Calculations on a 2D sheet of ZrSnS2Se2 (P2/m) (N = 2 layers) with PBE+D3(BJ) (remark: doubtful) yield a density of states within about 0.2 eV of the Fermi level of 0.141 states/eV per atom. With LDA (VWN)+SOC, we obtain for a (001)-oriented film of CdIn2 (t_film ≈ 8 Å, surface ∥ parent {111}_cubic, outermost In → Al) (remark: doubtful: the k-mesh, or the interpolation on it, may be too coarse) a density of states within about 0.2 eV of the Fermi level of 0.761 states/eV per atom. With r2SCAN, we obtain for the (001) surface of TaSTe (I-4m2) (10.4 Å film) a density of states within about 0.2 eV of the Fermi level of 0.278 states/eV per atom. Calculations on K2TlIn (F-43m) with PBEsol yield a density of states within about 0.2 eV of the Fermi level of 0.203 states/eV per atom and a mean Fermi velocity of 6.175 10⁵ m/s. With r2SCAN, we obtain for the (0 1 0) facet of B33 ZrNi (film thickness 19.7 Å) a density of states within about 0.2 eV of the Fermi level of 0.704 states/eV per atom. With optB88-vdW, we obtain for Si2CGe (P3m1) a density of states within about 0.2 eV of the Fermi level of 0.226 states/eV per atom. Calculations on the (11-20) facet of Zr2NC (R-3m) (film thickness 6.5 Å) with PBEsol yield a density of states within about 0.2 eV of the Fermi level of 0.503 states/eV per atom. With PBEsol, we obtain for the (1 0 0) facet of WMoSi4 (C2/m) (film thickness 4.0 Å) a density of states within about 0.2 eV of the Fermi level of 0.759 states/eV per atom. Calculations on a (001)-oriented film of indium (In) (~13 Å thick, outermost In replaced by Al) with PBEsol (remark: doubtful) yield a density of states within about 0.2 eV of the Fermi level of 0.470 states/eV per atom. With PBEsol, we obtain for the (11-20) facet of PdTeSe (P3m1) (film thickness 9.9 Å) a density of states within about 0.2 eV of the Fermi level of 0.292 states/eV per atom. With PBE, we obtain for the (1 0 0) facet of NbWMo (Fmm2) (film thickness 6.3 Å) a density of states within about 0.2 eV of the Fermi level of 1.370 states/eV per atom. Calculations on InBi (P4/nmm) with LDA (remark: doubtful) yield a density of states within about 0.2 eV of the Fermi level of 0.284 states/eV per atom. With rev-vdW-DF2, we obtain for zinc-blende tantalum carbide a density of states within about 0.2 eV of the Fermi level of 0.353 states/eV per atom and a mean Fermi velocity of 7.006 10⁵ m/s. Calculations on the (1 0 0) facet of TiTaGe2Si2 (C2) (film thickness 8.5 Å) with PBE yield a density of states within about 0.2 eV of the Fermi level of 0.617 states/eV per atom. Calculations on a (110) film of MnGa (about 9 Å thick ({100} on the underlying cubic axes), with Sn for the outermost Ga) with LDA yield a density of states within about 0.2 eV of the Fermi level of 0.618 states/eV per atom, a spin polarisation near the Fermi level of -23.71 % and a largest spin moment on one atom of 2.402 μB. Calculations on the (1 0 0) facet of Zr2Au (I4/mmm) (film thickness 6.6 Å) with r²SCAN+rVV10 yield a density of states within about 0.2 eV of the Fermi level of 1.029 states/eV per atom. With PBE, we obtain for the (1 1 1) facet of gold (Au) (film thickness 7.1 Å) a density of states within about 0.2 eV of the Fermi level of 0.315 states/eV per atom. Calculations on CuBiOTe (P4/nmm) with PBE+D3(BJ) (remark: doubtful) yield a density of states within about 0.2 eV of the Fermi level of 0.076 states/eV per atom. With LDA, we obtain for the (1 0 0) facet of CoNi2Si6 (I4/mmm) (film thickness 5.7 Å) a density of states within about 0.2 eV of the Fermi level of 0.496 states/eV per atom. With PBE, we obtain for the (0 1 0) facet of TiPtNiAl3 (Amm2) (film thickness 5.8 Å) a density of states within about 0.2 eV of the Fermi level of 0.606 states/eV per atom. With LDA, we obtain for a (100)-oriented film of AgIn (~7 Å thick, indexed on the ordered crystal's axes) a density of states within about 0.2 eV of the Fermi level of 0.375 states/eV per atom. With LDA, we obtain for a 2D sheet of MnFeSSe (Pmm2) (1L) (remark: doubtful) a density of states within about 0.2 eV of the Fermi level of 0.856 states/eV per atom, a spin polarisation near the Fermi level of -38.72 % and a largest spin moment on one atom of 2.147 μB. With PBEsol, we obtain for a (0001)-oriented film of cobalt (Co) (~10 Å thick, outermost Co replaced by Cu) a density of states within about 0.2 eV of the Fermi level of 0.853 states/eV per atom, a spin polarisation near the Fermi level of -59.69 % and a largest spin moment on one atom of 1.702 μB. With PBEsol, we obtain for the (1 0 0) facet of TiAl3-type NbGa3 (film thickness 5.7 Å) a density of states within about 0.2 eV of the Fermi level of 0.721 states/eV per atom. Calculations on TiMo (P2_1/m) with PBE yield a density of states within about 0.2 eV of the Fermi level of 1.166 states/eV per atom. With WC, we obtain for a (100)-oriented film of NiCu (t_film ≈ 8 Å, surface ∥ parent {111}_cubic, outermost Cu → Pd) (remark: doubtful) a density of states within about 0.2 eV of the Fermi level of 1.395 states/eV per atom and a largest spin moment on one atom of 0.576 μB. With rev-vdW-DF2, we obtain for a 2D sheet of VFeBr6 (R3) (N = 2 layers) (remark: not the ground state) a density of states within about 0.2 eV of the Fermi level of 1.468 states/eV per atom, a spin polarisation near the Fermi level of 8.70 % and a largest spin moment on one atom of 3.557 μB. With PBEsol, we obtain for HfTiSi2 (Pmc2_1) a density of states within about 0.2 eV of the Fermi level of 0.285 states/eV per atom. With r2SCAN, we obtain for the (1 0 0) facet of TaNb3N4 (Imm2) (film thickness 5.9 Å) a density of states within about 0.2 eV of the Fermi level of 0.565 states/eV per atom. With r2SCAN, we obtain for the (1 1 0) facet of CoNiGeSi (Pmm2) (film thickness 4.4 Å) a density of states within about 0.2 eV of the Fermi level of 0.893 states/eV per atom. With LDA, we obtain for 1T-titanium diselenide (P-3m1) a density of states within about 0.2 eV of the Fermi level of 0.331 states/eV per atom and a mean Fermi velocity of 4.276 10⁵ m/s. Calculations on HfMo (Cmmm) with optB86b-vdW yield a density of states within about 0.2 eV of the Fermi level of 1.064 states/eV per atom and a mean Fermi velocity of 5.322 10⁵ m/s.